{"formula": "Be2Zn4SeTe5", "sg": "Cm", "xc": "r2SCAN meta-GGA", "lattice parameter a [Å]": 15.50, "unit cell dimension b [Å]": 4.150, "c [Å]": 9.930}
{"formula": "K3BiO4", "sg": "P-1", "xc": "HISS+SOC", "calculated bandgap [eV]": 3.65}
{"formula": "KSrNb₂O₆F", "sg": "Immm, No. 71", "case": "neutral Nb vacancy defect (VNb), periodic cell with 44 atoms", "xc": "HISS", "calculated widest gap in the density of states around EF [eV]": 3.130, "calculated E_gap (HOMO-LUMO) [eV]": 3.130, "net spin magnetisation per cell [Bohr magnetons]": 1, "largest single-site spin moment (m_max) [Bohr magnetons]": 0.314}
{"formula": "La₂InGe", "sg": "Amm2, No. 38", "xc": "r2SCAN+SOC", "remark": "doubtful: it includes the strain energy of another functional's geometry", "ΔHf [eV atom⁻¹]": -0.79}
{"formula": "Ag2AlInSe4", "sg": "C2", "xc": "DFT (PBEsol)", "cell volume per atom [A^3/atom]": 25.7}
{"formula": "MoFePtNi", "sg": "I-4m2", "case": "(100) surface, 7.2 Å film", "xc": "AM05", "magnetization M [μB/atom]": 0.54}
{"formula": "AgSn₂Sb", "sg": "R3̄m, No. 166", "xc": "DFT (PBEsol)", "lowest optical phonon frequency at Γ (imaginary shown as negative) [cm-1]": 75.65}
{"formula": "Ti₃AgS₆", "sg": "P3̄1c, No. 163", "case": "substitutional Br impurity at the S site (BrS), 1 of 24 replaced", "xc": "optB88-vdW", "density of states within about 0.4 eV of the Fermi energy [states/eV per atom]": 0.534}